1. PdTe$_4$ in P-1, no. 2: OFR2 DOS near E$_F$ (about ±0.4 eV) 0.549 states/eV per atom
2. Au$_2$AgIn$_2$Sn in P-4m2, no. 115: optB88-vdW (remark: doubtful) DOS near E$_F$ (about ±0.4 eV) 0.394 states/eV per atom